1. HfZr5N8 in R-3m: PET-OMat-S (machine-learned potential) energy of formation -1.6 eV per atom
2. Zr4NiPd3Sn4 in P-43m: r2SCAN energy of formation -0.8 eV per atom
3. Sn3O4 in P42/mbc: PBE (remark: doubtful: it includes the strain energy of another functional's geometry) energy of formation -1.3 eV per atom
4. ordered PbS0.2Se0.4Te0.4 in R3m: PW91 (remark: doubtful: it includes the strain energy of another functional's geometry) energy of formation -0.5 eV per atom